Computed values

r²SCAN+U predicts that the (21-34) surface of TiNb3O6 (R-3) (terminated by TiNb3O6 over TiNb3O6) has a directionally averaged tensile surface stress of 1.3 N/m.
r²SCAN with HSE06 band edges gives As vacancy in LaAsO4 (I41/a) (remark: further charges may be stable) a number of unpaired electrons per defect of charge +3 of 2, a number of unpaired electrons per defect of charge +2 of 1, a number of unpaired electrons per defect of charge +1 of 0.00, a number of unpaired electrons per defect of charge 0 of 1, a number of unpaired electrons per defect of charge -2 of 1 and a number of unpaired electrons per defect of charge -5 of 0.00.
HSE06 gives the (101) surface of BaBi2Ta2O9 (I4/mmm) (terminated by half a plane of O over TaO, O and O, from the bulk band edges) a CBM depth below vacuum of 3.4 eV.
r²SCAN gives a disordered solid solution of Nb1.5Ta0.5GaC (P6_3/mmc) an atomic volume of 14 A^3/atom.
r²SCAN gives EuCu (Pnma) an enthalpy of formation of -0.1 eV/atom.
r²SCAN predicts that a neutral copper vacancy defect (Vac_Cu) in Cu6ZnO8 (Fm-3m) (Cu-rich growth conditions) has a formation energy of 2.8 eV.
HSE06 predicts that the (31-2) surface of ZnNi4O5 (C2/m) (terminated by ZnNi4O5 over ZnNi4O5, from the bulk band edges) has a CBM depth below vacuum of 1.7 eV.
r²SCAN with HSE06 band edges gives Al on Si's site in Zn2SiO4 (I-42d) (in the growth that favours it most) (remark: further charges may be stable) a formation energy (E_F = E_g/2) of 1.48 eV.